With rev-vdW-DF2, we obtain for AlH$_{3}$(N(CH$_{3}$)$_{3}$)* dissociation to AlH$_{3}$* and N(CH$_{3}$)$_{3}$* on a ruthenium (0001) surface precovered with 9.8 O nm⁻² (cell cross-section 1.02 nm^2) (remark: this method missed its lab check on clean surfaces' barriers; the barrier may be too high, as the path starts above the reactants' lowest state) a ΔE$_{a}$,app (covered − clean), with gas-phase reference states of 0.75 eV. Calculations on the breakup of surface-bound SiH(CH$_{3}$)$_{3}$ into adsorbed SiH(CH$_{3}$)$_{2}$ and CH$_{3}$ fragments on the (110) face of molybdenum already carrying 2.9 (CH$_{3}$)$_{3}$CN per square nanometer (cell cross-section 1.75 nm^2) with optB88-vdW//rev-vdW-DF2 (remark: the same calculation in rev-vdW-DF2 missed its lab check on clean surfaces' barriers; only an estimate, as no saddle converged; the clean surface's cell may differ in width) yield a ΔE$_{a}$,app (covered − clean), with gas-phase reference states of 0.22 eV. Calculations on the reaction Ir(MeCp)(cod)* → Ir(cyclo[CCH2CH2CHCHCH2CH2CH])(MeCp)* + H* on Ir(111) precovered with 5.0 O per nm² (1.61 nm² cell, cod: 1,5-cyclooctadiene) with optB88-vdW//rev-vdW-DF2 (remark: the same calculation in rev-vdW-DF2 missed its lab check on clean surfaces' barriers; the clean surface's cell may differ in width; the clean surface's value is doubtful) yield a ΔE$_{a}$,app (covered − clean), with gas-phase reference states of 0.16 eV.